First-principles data

| compound | case | method | minimum bond length at Fe in the minimum-energy configuration at the domain wall [Å] | net atomic charge of Fe from Bader analysis, most stable site at the DW [e] | magnetic moment of Fe (at its best place at the wall) [μB] | smallest Fe bond length, lower-energy domain [Å] | Q_B(Fe), lower-energy domain [e] | magnetic moment of Fe (in its preferred domain) [μB] |
|---|---|---|---|---|---|---|---|---|
| Fe_Ti–V_O defect complex at the 180° (100) domain wall in tetragonal BaTiO3 | with a and b clamped to SrTiO3, charge +1, defect at (0.5, 0.5, 0.5) and (0.5, 0, 0.5) of the non-polar parent's cell, one defect per 65 Å² of wall | r²SCAN+rVV10 | 1.88 | 1.71 | 3.92 | 1.88 | 1.71 | 3.91 |